Computed values

According to transition-state theory on rev-vdW-DF2//r²SCAN+rVV10, the reaction Hf(MeCp)2Me(OMe) → C14H19HfO* + H* (by C-H scission; Hf(MeCp)2Me(OMe) = methoxo(methyl)bis(methylcyclopentadienyl)hafnium) at a full inhibitor layer of butanal (bound by butanal → C4H7O* + ½ H2; 4.0 per nm²), less one molecule per cell, on bare W(110) (1.48 nm² cell, gas at 10 Pa) (remark: not checked against measurements; assumes that the H is carried off; with estimated vibrations) has a log10(r_net / s⁻¹) per site at 150 °C, competing reactions neglected of -5.8, a log10(r_net / s⁻¹) per site at 250 °C, competing reactions neglected of -5.5 and a log10(r_net / s⁻¹) per site at 350 °C, competing reactions neglected of -5.3.
At the DD-PBE0 on HSE06 geometries level, interstitial Sc in diamond cubic Si (Fd-3m) (charge +1, spin 1, about C3v symmetry, nucleus: Si with 4 Si at 2.32 to 2.35 Å, 4.83 Å from the atom with the most spin, mean of 3 alike) (remark: the ground state is unsure) shows a local spin population from Voronoi analysis of 0.006 electrons.
At the ωB97M-V//ωB97X-D3(BJ) level, the gas-phase dissociation Ni(CO)2(thf) → Ni(CO)2 + THF (thf: tetrahydrofuran) (remark: not checked against measurements) shows an energy required to break the bond at T = 0 K of 0.72 eV.
According to DFT (PBEsol), one tin atom adsorbed on the bare (001) face of β-phase Mo₂N (adsorption only, no surface reaction) (remark: the same calculation in r2SCAN+rVV10 missed its lab check; the program warned about an electronic state) has an adatom adsorption energy vs. free atom, sign chosen so that positive means bound of 4.62 eV.
According to transition-state theory on optB88-vdW//r²SCAN+rVV10, bis(ethylcyclopentadienyl)ruthenium adsorbed on a full inhibitor layer of CF3COOH (bound by CF3COOH + NH2* → C2O2F3* + NH3; 3.4 per nm²) on amorphous Si3N4 with 4.3 NH2 and 4.3 NH per nm² (1.16 nm² cell) (remark: not checked against measurements; one patch of a glass that a learned potential made; the slab has a lower form; with estimated vibrations) has an Arrhenius Ea for molecular desorption at 250 °C of 0.85 eV, a log10 of the molecular desorption rate constant in s⁻¹ at 150 °C of 8.1, a log10 of the molecular desorption rate constant in s⁻¹ at 250 °C of 10.1 and a log10 of the molecular desorption rate constant in s⁻¹ at 350 °C of 11.4.
According to DFT (r2SCAN), an In atom (with a share of the trapped electrons; neighbours O at 2.14, 2.14, 2.16 and 2.45 Å; nearest metal In at 2.88 Å; 3.1 Å from the defect) at interstitial H (charge -1; as a hydroxyl; nearest metals In at 2.4 Å, In at 2.5 Å, In at 2.6 Å, In at 2.8 Å and In at 3.1 Å) in amorphous In₂O₃ (remark: such values missed their lab check, which had only other elements; a learned potential made the glass; the structure isn't a minimum in HSE06; metals trap two of the electrons, and in HSE06 such forms are almost never as stable as charge +1; includes a lasting rearrangement of the glass) has a quadrupole coupling constant C_Q of ¹¹⁵In of 219 MHz and a quadrupolar asymmetry parameter ηQ of 0.74.
According to PBEsol + Landauer transport, Ta at the symmetric (101̄3)[12̄10] tilt GB in Ru (hcp) (taking the place of ruthenium atoms, 2.25 solute atoms per square nanometre) (remark: the same calculation in r2SCAN missed its lab check on pure metals' clean boundaries; may not be converged) has a RA_doped − RA_clean of 0.102 fΩ m², an areal resistance of 0.422 fΩ m², an electron reflection coefficient R (mean) of 42.4 % and an area-normalised Landauer conductance, G/A of 1.006 ×10¹⁵ S/m².
According to rev-vdW-DF2 on r²SCAN+rVV10 geometries, single Fe atom on freestanding pristine monolayer GaS (remark: not checked against measurements) has a barrier to cross the sheet from its most stable binding site of 2.22 eV.